Computed values

1. LaLiK2Br6 (P2_1/c, #14): r2SCAN+rVV10 mean energy of the filled bromine 4p states measured from the valence band edge -0.85 eV
2. Sb2SeS2 (R-3m): r2SCAN+rVV10 mean energy of the filled sulfur 3p states measured from the valence band edge -3.08 eV
3. Tl2MnBr5 (Cm): r2SCAN+U+rVV10 mean energy of the filled bromine 4p states measured from the valence band edge -1.95 eV
4. PdPbCl4 (I-4m2, #119): r2SCAN+rVV10 mean energy of the filled chlorine 3p states measured from the valence band edge -2.57 eV
5. VTl3Cl6 (P2_1/c, #14): r2SCAN+U+rVV10 mean energy of the filled chlorine 3p states measured from the valence band edge -2.51 eV
6. TlRbS4 (P1, #1): r2SCAN+rVV10 mean energy of the filled sulfur 3p states measured from the valence band edge -3.10 eV
7. WK2Br4Cl2 (C2/m, #12): r2SCAN+U+rVV10 mean energy of the filled chlorine 3p states measured from the valence band edge -2.77 eV
8. Zn2Ge2AsP3 (C2): r²SCAN mean energy of the filled arsenic 4s states measured from the valence band edge -10.91 eV, As 4p PDOS per atom integrated over occupied states 3.9, mean energy of the filled arsenic 4p states measured from the valence band edge -2.94 eV, P 3p PDOS per atom integrated over occupied states 4.0, mean energy of the filled phosphorus 3p states measured from the valence band edge -3.30 eV
9. cubic perovskite cesium trichlorostannate: r2SCAN+rVV10 mean energy of the filled chlorine 3p states measured from the valence band edge -4.54 eV
10. Sn2PaCuS5 (Cmc2_1, #36): r2SCAN+rVV10 mean energy of the filled tin 5s states measured from the valence band edge -5.74 eV, Sn 5p PDOS per atom integrated over occupied states 1.6, S 3p PDOS per atom integrated over occupied states 4.5, mean energy of the filled sulfur 3p states measured from the valence band edge -3.39 eV
11. HgTlKSe2 (Pccm, #49): r2SCAN+rVV10 mean energy of the filled mercury 5d states measured from the valence band edge -7.18 eV, Se 4p PDOS per atom integrated over occupied states 4.9, mean energy of the filled selenium 4p states measured from the valence band edge -1.82 eV
12. RhTl2LiCl6 (P-3m1, #164): r2SCAN+rVV10 mean energy of the filled chlorine 3p states measured from the valence band edge -2.61 eV
13. TlKBr2 (P4/mmm, #123): r2SCAN+rVV10 mean energy of the filled bromine 4p states measured from the valence band edge -2.16 eV
14. ZnYAsS (R-3m, #166): r²SCAN mean energy of the filled arsenic 4p states measured from the valence band edge -2.72 eV, S 3p PDOS per atom integrated over occupied states 4.7, mean energy of the filled sulfur 3p states measured from the valence band edge -3.09 eV
15. VSn2NaBr8 (P2/m, #10): r2SCAN+U+rVV10 mean energy of the filled bromine 4p states measured from the valence band edge -2.41 eV
16. NpRh2K2S6 (C2/m, #12): r²SCAN mean energy of the filled neptunium 5f states measured from the valence band edge -0.66 eV, S 3p PDOS per atom integrated over occupied states 4.5, mean energy of the filled sulfur 3p states measured from the valence band edge -3.09 eV